Simulation summary

According to r2SCAN, F on O's site next to N on O's site in monoclinic HfO2 (space group P21/c) has a metastable (5+/4+) defect level above the top of the valence band of 0.29 eV, a metastable (4+/3+) defect level above the top of the valence band of 0.17 eV, a metastable (3+/2+) defect level above the top of the valence band of 0.81 eV, a metastable (2+/+) defect level above the top of the valence band of 0.78 eV and a metastable (+/0) defect level above the top of the valence band of 0.53 eV.